First-principles data

Experiment gives Si (Fd-3m) a defect level above the valence band of 0.26 eV (for Tl, acceptor, thermal activation energy) and a defect level above the valence band of 0.26 eV (for Tl, 300 K, acceptor). Within HISS, Tl at a substitutional site (TlSi) in diamond cubic Si (total magnetic moment 1 μB for q = 0 and 0 μB for q = -1) (remark: this method missed its lab check) is found to have an E(0/-1) - E_VBM of 0.30 eV and an E_CBM - E(0/-1) of 1.12 eV. Within HSE06 on r2SCAN geometries, a Zn atom (neighbours O at 1.95, 1.97 and 2.01 Å; nearest metal Zn at 3.08 Å; 1.95 Å from the defect) with the most spin in its sphere at an O vacancy (charge +1; the missing O was bonded to 3 Zn; nearest metals Zn at 1.9 Å, Zn at 1.9 Å, Zn at 2.5 Å, Zn at 3.0 Å and Zn at 3.0 Å) in amorphous In-Ga-Zn-O (In:Ga:Zn = 1:1:4) (remark: a learned potential made the glass; it may ionize in a larger cell; this form is never the stable one in HSE06) is found to have a s-like net spin within the atom's PAW radius of 0.065 electrons, a p-orbital spin population in the atom's PAW sphere of 0.043 electrons and an on-site d spin population (PAW sphere) of 0.004 electrons.